First-principles data

clean Ge(111)-2×2 with adatoms, reaction GeH3Cl(g) → GeH3* + Cl* (dissociative adsorption; GeH3 goes to the Ge rest atom and Cl to the Ge adatom) at an adatom and the nearest rest atom (bare Ge and bare Ge), 1.66 nm² cell / rev-vdW-DF2//r2SCAN+rVV10 (remark: r2SCAN+rVV10 missed its lab check on barriers) / activation energy with respect to the adsorbed reactant: 0.22 eV / saddle-point energy relative to the separated reactants: -0.13 eV / reverse activation barrier E_a(rev): 1.02 eV / overall activation energy, largest rise from any state to a later one: 0.22 eV
α-cristobalite SiO2(101) with a single-silanol density of 4.9 nm⁻², reaction O-H* + Ti(OMe)4 → O-Ti(OMe)3* + MeOH (first ligand exchange), in-plane supercell area of 1.63 nm² / r2SCAN+rVV10 (remark: this method missed its lab check on barriers) / ΔE‡ relative to the adsorbed reactants: 0.02 eV / relative energy of the TS (separated reactants = 0): -1.15 eV / reverse barrier height measured from the adsorbed product state: 0.49 eV / overall activation energy (maximum energy increase from any state to any later state, including desorption): 0.89 eV